Simulation summary

Q: What does DFT (PBEsol) give for the (10-10) facet of Zn₂MgF₆ (space group P-31m) (4.4 Å film)?
A: The ionisation energy is 7.77 eV.

Q: What does r2SCAN+rVV10+SOC give for Bi₂Ba₅P (space group P-1)?
A: The electronic density of states near the Fermi level (within about 0.4 eV) is 0.573 states/eV per atom.

Task: estimate the PET-OMat-S (machine-learned potential) result for Cu₂AgAsS₄ (space group Pmn2₁).
Answer: θ_D from the mean sound velocity 253.1 K

Q: What does r2SCAN+rVV10 give for Zn substituting for Si (site 1 of 3) in open-framework Si (Si24) (space group Cmcm) (1 in 60) (remark: doubtful: the moment doesn't fit the electron count, so bands are partly filled on this k-mesh)?
A: The total spin moment per cell is 1 μB and the maximum site-projected spin moment is 0.232 μB.